Calculated properties

- Ni3Ge(111) (Pm-3m)/WSe2(0001) (P63/mmc) stack: r²SCAN+rVV10 shortest distance across the interface 2.50 Å, interface dipole 0.730 eV
- film of Zn(0001) on WC-terminated ζ-Fe2N-structured W2C(110): r²SCAN+rVV10 work of separation (WoS) 2.66 J m⁻², work of adhesion (capped at twice the metal surface energy) 1.15 J m⁻², contact angle 0 degrees, interfacial distance 1.68 Å
- HfO2(100) (Pca21) on top of Ca3SnO(100) (Pm-3m): r²SCAN+rVV10 with HSE06 band edges barrier height for holes going from the film to the substrate -4.94 eV, barrier height for electrons going from the substrate to the film 0.857 eV
- Pb(100) (Fm-3m)/RbCl(100) (Fm-3m) stack: r²SCAN+rVV10 (remark: this method failed a lab check: work of separation) work of interfacial separation 0.229 J m⁻²